Calculated properties

Task: estimate the HSE06 result for a substitutional Ag atom (Ag_Si) in Si (charge 0, spin 1/2, about Cs symmetry, nucleus: Si with 4 Si at 2.34 to 2.36 Å, 6.73 Å from the atom with the most spin, mean of 3 alike) (remark: not the lowest state that a search found; not HSE06's ground state; may be spin-contaminated; sensitive to the k-mesh; rough, as it's sensitive to the k-mesh; the isotropic part lacks core polarization).
Answer: smallest-magnitude principal value of the ²⁹Si hyperfine tensor 14.2 MHz, middle principal silicon-29 HFC value by magnitude 14.9 MHz and largest-magnitude principal value of the ²⁹Si hyperfine tensor 26.5 MHz

Q: What does HSE06 give for the complex formed by substitutional P on the C site and a H interstitial (P_C–H_i) in 4H-SiC (4H polytype, charge +1, spin 1/2, on the hexagonal site of C, about Cs symmetry, nucleus: Si with 4 C at 1.87 to 1.89 Å, 4.08 Å from the atom with the most spin, mean of 2 alike) (remark: this charge is never the stable one; the isotropic part lacks core polarization)?
A: The smallest-magnitude principal value of the ²⁹Si hyperfine tensor is -13.7 MHz, the middle principal silicon-29 HFC value by magnitude is -14.0 MHz and the largest-magnitude principal value of the ²⁹Si hyperfine tensor is -18.8 MHz.